Computed values

DD-PBE0 on HSE06 geometries predicts that a defect pair of tellurium replacing arsenic and a gallium vacancy in zinc-blende GaAs (charge -1, spin 1/2, about Cs symmetry, nucleus: As with 3 Ga at 2.45 Å, with the most spin) (remark: sensitive to the k-mesh; the isotropic part lacks core polarization) has an isotropic hyperfine coupling to arsenic-75 of 275 MHz and a b(⁷⁵As) (anisotropic hf term, A∥ = a + 2b) of 126 MHz.